| formula | case | functional | remark | log k (base 10, s⁻¹), 100 °C | log k (base 10, s⁻¹), 200 °C | log k (base 10, s⁻¹), 300 °C | log k (base 10, s⁻¹), 400 °C |
|---|---|---|---|---|---|---|---|
| a-SiO$_2$ with 4.1 OH/nm² | reaction O-H* + O-VCl3* → (O)2VCl2* + HCl (later ligand exchange; following O-H* + VCl4 → O-VCl3* + HCl; the grafted V is bonded to one O and one OH of the surface), 1.45 nm² slab cell | transition-state theory on HSE06-D3(BJ)//r²SCAN+rVV10 with a ωB97M-V cluster correction | r2SCAN+rVV10 missed its lab check on barriers; one patch of a glass that a learned potential made | 1.3 | 3.7 | 5.3 | 6.3 |